Computed values

Within DD-RSH-CAM, a Sb_Hf center in ordered Hf0.5Zr0.5O2 [P-1, triclinic] (atomically ordered alloy) is found to have a distance between Sb and its nearest neighbor O in the +1 charge state of 1.95 Å, an off-center distance of the Sb dopant, charge state +1 of 0.18 Å, a distance between Sb and its nearest neighbor O in the -1 charge state of 2.01 Å and an off-center distance of the Sb dopant, charge state -1 of 0.22 Å.
Within transition-state theory on r2SCAN+rVV10, trimethylgallium adsorbed on a full inhibitor layer of butanethiol (bound by BuSH → C4H9S* + ½ H2; 5.9 per nm²) on clean Mo(110) (A = 1.54 nm² per cell) (remark: not checked against measurements; with estimated vibrations) is found to have a common logarithm of k_des in s⁻¹ for the molecularly adsorbed species leaving intact at 150 °C of 12.6.
Within r2SCAN on HSE06 geometries, O_C-P_Si in 4H-SiC [P63mc, hexagonal] (4H polytype, charge +2, spin 1/2, on the hexagonal site of C and the quasi-cubic site of Si, about Cs symmetry, nucleus: Si with 4 C at 1.86 to 1.91 Å, 2.9 Å from the atom with the most spin, mean of 2 alike) (remark: the isotropic part lacks core polarization) is found to have an isotropic hyperfine constant a(²⁹Si) of -41.4 MHz and an anisotropic HF interaction constant b for ²⁹Si (defined by A∥ = a + 2b) of -4.20 MHz.
B on Si's site next to Ti on Si's site in β-Si3N4 [P63/m] (charge -1, Cs symmetry, local vibrational mode: the 2nd highest of 3, in a phonon gap) was studied in r2SCAN meta-GGA (remark: its lab check passed, but had no case like this), where its harmonic vibrational frequency equals 791 cm^-1 and its harmonic LVM frequency for ¹⁰B instead of ¹¹B at the defect B site equals 800 cm^-1.